{"formula": "cubic disilicon carbide", "sg": "Fd-3m", "case": "(001)-oriented surface, 10.1 Å film", "xc": "PBE", "density of states within about 0.2 eV of the Fermi level [states/eV per atom]": 0.355}
{"formula": "ThSi2", "sg": "I41/amd", "case": "(110) surface, 5.8 Å film", "xc": "r2SCAN+SOC", "density of states within about 0.2 eV of the Fermi level [states/eV per atom]": 0.531}